Computed values

Formula & Case & Functional & Remark & Result \\
\hline
interstitial O in amorphous In-Zn oxide (In:Zn = 1:1) & at a site where it rests at charge 0 as a peroxide ion, with O bonded to Zn at 1.99 Å, Zn at 2.16 Å, In at 2.21 Å, and O bonded to Zn at 2.12 Å, Zn at 2.19 Å, In at 2.30 Å & r²SCAN & a learned potential made the glass; not checked against measurements, and a related check on crystals missed; the RPA puts such levels lower in energy; one site in one model; includes a lasting rearrangement of the glass & (0/2-) level's depth below the conduction band minimum 0.44 eV \\
interstitial O in non-crystalline Ga-Zn oxide of metal ratio Ga:Zn = 1:1 & site adopting a peroxide structure at charge 0, where one O sits 1.92 and 1.93 Å from two Ga and the other 2.04 and 2.13 Å from two Zn & r²SCAN & a learned potential made the glass; not checked against measurements, and a related check on crystals missed; a single hole may be bound too weakly; one site in one model; may include the glass's own relaxation; a lower form of another sort isn't counted & (0/1-) level's depth below the conduction band minimum 0.94 eV; acceptor ionization energy (0/1-) 0.67 eV \\